{"compound": "WO2", "space_group": "Pnma, No. 62", "method": "vdW-DF-C09", "DOS within ~0.4 eV of EF [states/eV per atom]": 0.274}
{"compound": "TaPdPtNi", "space_group": "P4/nmm, No. 129", "system": "1/1 superlattice", "method": "BEEF-vdW", "DOS within ~0.4 eV of EF [states/eV per atom]": 0.505}
{"compound": "NaRhSe2", "space_group": "R-3m, No. 166", "method": "DFT (PBEsol)", "remark": "doubtful", "direction-averaged optical dielectric constant": 14.93, "direction-averaged n(0)": 3.864}
{"compound": "Cs2Pb2AsP", "space_group": "R3m, No. 160", "system": "2/2 superlattice", "method": "TASK", "hole conductivity effective mass (directional harmonic mean) [m_0]": 0.744}
{"compound": "FeNiZn4Cd2", "space_group": "P4/mmm", "method": "SOGGA", "remark": "doubtful: it includes the strain energy of another functional's geometry", "heat of formation [eV per atom]": 0.1}
{"compound": "CaPd2GeSi", "space_group": "P4/nmm, No. 129", "method": "DFT (r2SCAN)", "V/N [Å3/atom]": 18}
{"compound": "CsScCdS3", "space_group": "Cmcm, No. 63", "method": "TPSS", "strong-absorption edge at α = 10 × 10⁴ cm⁻¹ [eV]": 2.795, "optical reflectivity at a wavelength of 589 nm [%]": 21.89, "refractive index at 589 nm": 2.758, "optical constant k at λ = 589 nm": 0.006, "refractive index at 193 nm": 1.835, "optical constant k at λ = 193 nm": 1.345}
{"compound": "FeRuAl2", "space_group": "P4/mmm, No. 123", "method": "DFT (r2SCAN)", "V/N [Å3/atom]": 13}
{"compound": "Ca4Co3Ir3Pb2", "space_group": "R-3m, No. 166", "system": "1/1 superlattice", "method": "DFT (PBEsol)", "net magnetization [μB per atom]": 0.3}
{"compound": "AgAu", "space_group": "Pbcm", "system": "2 + 2 superlattice", "method": "EAM (force field)", "V/N [Å3/atom]": 17}
{"compound": "Ni2Pd2Au", "space_group": "Pmmn, No. 59", "system": "2/2 superlattice", "method": "DFT (PBEsol)", "V/N [Å3/atom]": 14}
{"compound": "Al2S2Te", "space_group": "I41md, No. 109", "method": "hybrid DFT (HSE06)", "density ρ [g/cc]": 3.178, "lattice parameter a [Å]": 7.101, "average nearest-neighbor distance around Al (CN = 4) [Å]": 2.364}